1. α-cristobalite SiO2(101) with 4.9 single silanols per nm², etch step (*O)SiF2(CH3) + HF(g) → *OH + SiF3(CH3)(g) (HF breaking the last Si-O back bond), 1.63 nm² cell: RPBE//r²SCAN+rVV10 (remark: not checked against measurements) adsorption energy E_ads before reaction (negative = exothermic) -0.28 eV, ΔE_rxn with reactants and products at infinite separation -0.35 eV, energy of the adsorbed products relative to the separated reactants -0.29 eV, E_des of the gaseous product -0.06 eV